Simulation summary

monoclinic HfO2(-111) hydroxylated to 2.3 OH/nm² at terminal sites and 2.3 OH/nm² at bridging sites, MoO2Cl2 adsorbed, 1.31 nm² cell by transition-state theory on r2SCAN+rVV10 (remark: not checked against measurements) → Arrhenius activation energy for molecular desorption (250 °C) 2.29 eV, log10 A (s⁻¹), molecular desorption, 250 °C 18.4, common logarithm of k_des in s⁻¹ for the molecularly adsorbed species leaving intact at 150 °C -8.9, common logarithm of k_des in s⁻¹ for the molecularly adsorbed species leaving intact at 250 °C -3.6, common logarithm of k_des in s⁻¹ for the molecularly adsorbed species leaving intact at 350 °C -0.1, common logarithm of k_des in s⁻¹ for the molecularly adsorbed species leaving intact at 450 °C 2.4
fluorinated m-HfO2(-111) with 18.3 F/nm², reaction Hf* + 4 F* + 2 Hacac(g) → Hf vacancy + HfF2(acac)2(g) + 2 HF(g) at a top Hf atom (originally bonded to already come out onto the surface, 6.3 Å from its site, and has 6 F), in a rebuilt form of the surface, 1.31 nm² cell by HSE06-D3(BJ)//r2SCAN+rVV10 (remark: r2SCAN+rVV10 missed its lab check on which materials etch; the surface has many rebuilt forms, and lower ones may exist; the surface is metastable, as it has a lower form) → overall ΔE per removed atom 2.09 eV
Ru(0001)-p(2×2)-O (θ = 1/4, hcp sites), surface Ru atom (bonded to O and 9 Ru, and to Cl of the adsorbate; 1.1 Å below the adsorbate-free surface's top heavy atom; one of 2 alike) beside the adsorbed product of the step HfCl4 → HfCl3* + Cl*, coverage 0.99 per nm² by r2SCAN+rVV10 (remark: the product may have lower forms) → Ru-O bond distance 2.03 angstrom, shortest Ru-Ru bond distance 2.58 angstrom, maximum Ru–Ru bond length 2.85 angstrom, Ru–Cl bond length to the adsorbate 2.51 angstrom
zinc blende Al0.83Sc0.17N with La on 16.7% of the cation sites, stress-free, one quasi-random Al32Sc8La8N48 cell by r2SCAN+rVV10 → mean atomic charge of Al from Bader analysis 2.47 e, mean atomic charge of Sc from Bader analysis 1.85 e, mean atomic charge of La from Bader analysis 1.78 e, mean atomic charge of N from Bader analysis -2.25 e
the reaction SiH3OH* → SiH3* + OH* on Si-terminated Mo5Si3(110) by r2SCAN+rVV10//rev-vdW-DF2 (remark: not checked against measurements) → reaction energy with each species adsorbed separately -0.27 eV
TiS (#187) by PBEsol + Boltzmann transport with electron-phonon scattering (remark: the same calculation in r2SCAN missed its lab check) → a-axis phonon-limited resistivity at 295 K 33.8 μΩ-cm, phonon-limited electrical resistivity along c at 295 K 18.8 μΩ-cm, phonon-limited resistivity 3/Tr(σ) at 295 K 26.7 μΩ-cm, electron mean free path λ at 295 K, from the ρλ product and the phonon-limited resistivity 29.7 nm
elementary step Al(C2H5)3I(ads) + Cu(ads) → Al(C2H5)2I(ads) + Cu(C2H5)(ads) on θ-CuAl2(001) with Al termination by harmonic transition-state theory on r2SCAN+rVV10//rev-vdW-DF2 (remark: the same calculation in rev-vdW-DF2 missed its lab check on barriers; the saddle is only one stage's, and another may be higher; DFT didn't follow the whole path; further bonds break past the saddle) → log10 of the site-normalized backward rate constant in s⁻¹ at unit coverages, 300 °C 1.6
an antiparallel bilayer of MoSi2N4 sliding from AbBcBbA BaAcAaB to AbBcBbA CbBaBbC stacking, sites lettered from the bottom, anions in capitals by DFT-LDA (remark: not checked against measurements; the LDA lacks long-range dispersion) → interlayer binding energy (in AbBcBbA BaAcAaB stacking) 11.87 meV/Å²
underdense amorphous InGaZnO4 of density 5.53 g/cm³, O atom (bonded to 1 In and 2 Ga at 1.84 to 2.20 Å), defect-free, quenched sample 8 by r2SCAN with semicore states (remark: such values missed their lab check; a learned potential made the glass) → ¹⁷O quadrupolar coupling constant C_Q 5.84 MHz
elementary step CH3C(O)CHC(CH2)O* → CH3CCHC(CH2)O* + O* at the Co/Si-terminated (100) surface of CoSi by harmonic transition-state theory on optB88-vdW//rev-vdW-DF2 (remark: the same calculation in rev-vdW-DF2 missed its lab check on barriers) → decadic logarithm of the forward rate coefficient in s⁻¹ at 200 °C -1.1, decadic logarithm of the forward rate coefficient in s⁻¹ at 300 °C 1.3, decadic logarithm of the forward rate coefficient in s⁻¹ at 400 °C 3.1, log10 of the site-normalized backward rate constant in s⁻¹ at unit coverages, 300 °C 1.6
short-circuited Pt(111)/Hf0.5Zr0.5O2(001)/Pt(111) capacitor with a polar Pca2_1 film, 8 cation planes thick, ordered alloy, fcc Pt strained to fit the film, abrupt single-domain model, polarization counted from cubic fluorite, polarized from bottom to top, with one O moved from the film's outermost layer into the electrode at the top interface, one per 53 Å², neutral cell, planes counted from the interface that the polarization points away from by r2SCAN+rVV10 (remark: not checked against measurements; the electrode is strained by up to 5.7%) → plane-resolved DOS at E = EF in cation plane no. 7 0.0044 per eV per cation, plane-resolved DOS at E = EF in cation plane no. 8 0.052 per eV per cation
Mo (Im-3m), free-standing 0.22 nm thick (110) film, 1 atomic layer by r2SCAN meta-GGA (remark: the relaxation wasn't fully converged; magnetic here, unlike the bulk, perhaps spuriously; functionals differ widely on its moments) → N(EF) 1.74 states/(eV atom)
BN (F-43m), interstitial Ti by HSE06 hybrid DFT → nearest-neighbour distance dNN of Ti (neighbour: N), charge +4 1.74 angstrom, nearest-neighbour distance dNN of Ti (neighbour: N), charge +3 1.76 angstrom, nearest-neighbour distance dNN of Ti (neighbour: N), charge +2 1.64 angstrom, nearest-neighbour distance dNN of Ti (neighbour: B), charge +1 1.86 angstrom, nearest-neighbour distance dNN of Ti (neighbour: B), charge 0 1.88 angstrom, nearest-neighbour distance dNN of Ti (neighbour: B), charge -1 1.85 angstrom
gas-phase dissociative ionization e⁻ + SnMe3(OAc) → SnMe3⁺ + OAc + 2 e⁻ by PBE0-D3(BJ)//ωB97X-D3(BJ) (remark: not checked against measurements) → thermochemical threshold at 0 K 10.22 eV
amorphous indium zinc oxide with an atomic In:Zn ratio of 5:1, O atom (bonded to 4 In at 2.16 to 2.32 Å) (the higher in coupling of 2 such), defect-free, quenched sample 2 by LAK on r2SCAN geometries (remark: such values missed their lab check; a learned potential made the glass) → ¹⁷O quadrupolar coupling constant C_Q -1.47 MHz
the transition state in the aqueous oxidation of the Si-B bond of SiH2(OH)-BH3⁻ (a cluster model of boron-doped silicon) by peracetic acid, 3 further explicit waters, etchant at 1 mol/L, one-step oxidation; at this point: Si-O forms, B-O forms, Si-B breaks and O-O breaks by B3LYP-D4/C-PCM → Si–B distance to the leaving group 2.055 angstrom, absolute value of the imaginary frequency 585 cm^-1, d(Si–O) of the forming bond 2.320 angstrom, bond angle between the attacking and departing groups 72 degrees
an 8-layer stack of WS2 in AbA BcB CaC AbA BcB CaC AbA BcB stacking, sites lettered from the bottom, anions in capitals by rev-vdW-DF2 (remark: not checked against measurements) → absolute VBM position (referenced to the vacuum above) -5.453 eV, EC − E_vac,top -4.603 eV
CH2C(OH)CHCO adsorbed on Pt(111) by detailed balance with unit sticking on RPBE//rev-vdW-DF2 (remark: the same calculation in rev-vdW-DF2 missed its lab check on binding energies) → log10 of the desorption rate constant in s⁻¹ at 200 °C 4.9, log10 of the desorption rate constant in s⁻¹ at 300 °C 7.5, log10 of the desorption rate constant in s⁻¹ at 400 °C 9.2
dried a-SiO2 with strained, exposed Si atoms and 1.4 free OH groups per nm², C atom (in C5H5; bonded to H and 2 C, and to Si of the surface) of reacted MgCp2 (split into C5H5Mg (on O) and C5H5 (on Si)), coverage 0.69 per nm² by r2SCAN ΔSCF on r2SCAN+rVV10 geometries (remark: its lab check passed, but had no case like this; one small patch, and a learned potential made the glass; the surface is metastable, as it has a lower form; other products may be lower) → binding energy Eb of the carbon 1s level with respect to the vacuum level of the surface without adsorbates (calibrated to one measured line) 290.31 eV
pair of neutral N and Sc atoms in vacuum, lowest electronic state found, relative to the separate atoms by scalar-relativistic r2SCAN (remark: not checked against measurements) → two-body interaction energy at 0.1 Å separation 10773.2 eV, two-body interaction energy at 0.125 Å separation 7559.4 eV, two-body interaction energy at 0.15 Å separation 5569.1 eV, two-body interaction energy at 0.2 Å separation 3273.7 eV, two-body interaction energy at 0.25 Å separation 2051.9 eV, two-body interaction energy at 0.3 Å separation 1356.5 eV
pair of neutral Al and W atoms in vacuum, lowest electronic state found, spin-unrestricted by scalar-relativistic r2SCAN → Nα − Nβ at R = 0.25 Å 1, Nα − Nβ at R = 0.3 Å 1, Nα − Nβ at R = 0.35 Å 1, Nα − Nβ at R = 0.4 Å 1, Nα − Nβ at R = 0.45 Å 1, Nα − Nβ at R = 0.6 Å 1
TiH(CH3)Cl2* + H* → Ti(CH3)Cl2* + H2* over the Al-terminated γ-TiAl (110) surface by harmonic transition-state theory on RPBE//rev-vdW-DF2 (remark: the saddle is only one stage's, and another may be higher; DFT didn't follow the whole path) → log10 of the site-normalized forward rate constant in s⁻¹ at unit coverages, 200 °C -1.4, log10 of the site-normalized forward rate constant in s⁻¹ at unit coverages, 300 °C 1.2, log10 of the site-normalized forward rate constant in s⁻¹ at unit coverages, 400 °C 3.1
aqueous cleavage of the Zn-O bond of Zn(OH)(H2O)2-OGa(OH)2(H2O) (a cluster model of an oxide of In, Ga, Zn or Sn, such as IGZO or ITO) by H2O2 (keeping its O-O bond), 3 further explicit waters, etchant at 1 mol/L, an alternative to the lowest path found, a path on which the metal first binds the new group by PBE0-D3(BJ)/SMD//B3LYP-D4 (remark: this method missed its lab check; the metal has fewer neighbors than in many solids, so may react far more easily than its film; the metal may hold too few waters; ωB97M-V's barriers on metals are below measured ones; forms with a further bridge, which can be much lower, were left out) → largest free energy barrier at 25 °C measured from the reactants or any preceding minimum 17.6 kJ mol⁻¹
the gas-phase abstraction Ta(CH3)3Cl2 + SiH3 → Ta(CH3)3Cl + SiH3Cl by ωB97M-V//ωB97X-D3(BJ) (remark: this method missed its lab check on transition metals' reaction enthalpies; strong spin-orbit coupling is left out) → ΔH_rxn at 298 K -43.9 kJ mol⁻¹, reaction Gibbs energy ΔrG at 100 °C and 1 bar -55.9 kJ mol⁻¹, reaction Gibbs energy ΔrG at 200 °C and 1 bar -59.7 kJ mol⁻¹, reaction Gibbs energy ΔrG at 300 °C and 1 bar -63.6 kJ mol⁻¹, reaction Gibbs energy ΔrG at 400 °C and 1 bar -67.6 kJ mol⁻¹
gaseous Hf(EtCp)(NMe2)2, name: bis(dimethylamido)(ethylcyclopentadienyl)hafnium by ωB97M-V//ωB97X-D3(BJ) (remark: not checked against measurements) → vertical IE 5.33 eV, adiabatic IP (cation undergoes rearrangement) 4.87 eV
non-crystalline In–Ga–Zn oxide with [In]:[Ga]:[Zn] = 1:3:6, O atom (bonded to 2 Ga and 2 Zn at 1.89 to 2.11 Å), defect-free, quenched sample 1 by HSE06 on r2SCAN geometries (remark: such values missed their lab check; a learned potential made the glass) → ¹⁷O quadrupolar coupling constant C_Q -2.75 MHz
Si(111) with one H on each top Si atom, etch step (*Si)3SiH + H2O2(g) → (*Si)2SiH(OH) + *Si(OH) (H2O2 breaking the Si-Si back bond), 1.15 nm² cell by ωB97M-V//r2SCAN+rVV10 (remark: not checked against measurements) → E_ads before reaction (negative = bound) -0.20 eV, reaction energy relative to the separated reactants -3.61 eV
hydrogenated amorphous silicon carbon nitride (SiCN:H) with 39 at.% H (model composition Si36N22C28H54), reaction Si-H + CH3OH → Si-OCH3 + H2 of one molecule with one Si-H bond, at one 1.49 Å bond picked as typical, with the attacked Si bonded to 1 H, 2 N and 1 C, and the leaving H to 1 Si, before the molecule comes by r2SCAN+rVV10 (remark: the glass is a bond-switching model) → Bader charge on the attacked Si atom 2.91 e, leaving H Bader charge -0.68 e
β-Si3N4(0001) with 6.0 NH2 and 6.0 NH per nm², surface N atom (bonded to 2 H and Si, and to Hf of the adsorbate; donating an H bond to N; 0.1 Å above the adsorbate-free surface's top heavy atom; one of 3 alike) beside the adsorbed product of the step Hf-N-H* + BCl3 → Hf-N-BCl2* + HCl (earlier: HfCl4 binds at N-H and loses Cl as HCl, then NH3 replaces the grafted group's Cl with NH2, releasing HCl (three times)), coverage 0.67 per nm² by PBEsol ΔSCF on r2SCAN+rVV10 geometries (remark: its lab check passed, but had no case like this; the product may have lower forms) → binding energy Eb of the nitrogen 1s level with respect to the vacuum level of the surface without adsorbates (calibrated to one measured line) 402.23 eV, N 1s CLS relative to the substrate component 1.68 eV
Si-N bond breaking by aqueous N(CH3)4⁺/OH⁻ etchant in the Si nitride model cluster Si(NHSiH3)3-NH2, 3 further explicit waters, etchant at 1 mol/L, its parts already together, associative path by LC-ωPBE-D3(BJ)/SMD//B3LYP-D4 (remark: this method missed its lab check) → G_rel of the product complex (25 °C, reference: infinitely separated reactants) -56.9 kJ mol⁻¹
a-Al2O3 with a surface OH coverage of 7.2 per nm², reaction Mo(CO)6 → Mo(CO)5* + CO at a full inhibitor layer of butylamine (bound by BuNH2 + OH* → C4H10N* + H2O; 3.6 per nm²), less one molecule per cell,, 1.11 nm² cell by HSE06-D3(BJ)//r2SCAN+rVV10 (remark: not checked against measurements; one patch of a glass that a learned potential made; the slab has a lower form) → final-state energy with products adsorbed, relative to reactants at infinite separation 0.37 eV
dissociation of adsorbed AlHF2 into adsorbed AlF2 and H on Ir(111) by harmonic transition-state theory on r2SCAN+rVV10//rev-vdW-DF2 (remark: the same calculation in rev-vdW-DF2 missed its lab check on barriers; a bond is so stretched that an adsorbate may be little more than its pieces; no saddle was found on the path) → decadic logarithm of the forward rate coefficient in s⁻¹ at 200 °C 11.5, decadic logarithm of the forward rate coefficient in s⁻¹ at 300 °C 11.9, decadic logarithm of the forward rate coefficient in s⁻¹ at 400 °C 12.2